Formula & Case & Functional & Remark & Result \\
\hline
amorphous InGaZnO4 & O atom (bonded to 2 In and 2 Zn; 3.95 Å from the defect) at interstitial H (charge -1; as a hydroxyl; nearest metals Zn at 2.3 Å, Ga at 2.3 Å, In at 2.6 Å, Ga at 2.7 Å and Ga at 3.2 Å) & LAK on r²SCAN geometries & such values missed their lab check; a learned potential made the glass; it may ionize in a larger cell; metals trap two of the electrons, and in HSE06 such forms are almost never as stable as charge +1; includes a lasting rearrangement of the glass; the sign means little, as η is near 1 & ¹⁷O quadrupole coupling C_Q (eQV_zz/h) -1.90 MHz \\
gas-phase dissociation SnH(OMe)⁻ → SnH + OCH3⁻ & - & ωB97M-V//ωB97X-D3(BJ) & not checked against measurements & energy change on dissociation at 0 K 2.64 eV \\
unsupported (100) slab of rutile TiO2 (space group P42/mnm) containing 6 cation layers & 1 adsorbed NH3 per face in a 2×2 cell (54 Å²) & r²SCAN+rVV10 & not checked against measurements; sensitive to the arrangement of H; the k-mesh can miss a band edge & E_ea relative to the bulk conduction-band edge (mean of both sides) 4.26 eV \\
tetragonal (P42/nmc) ZrO2 with Al on 3.12% of the cation sites and F on 1.56% of the anion sites & stress-free, one quasi-random Zr31AlO63F cell & HSE06 & not checked against measurements & calculated energy gap (counting any defect levels) 5.8 eV \\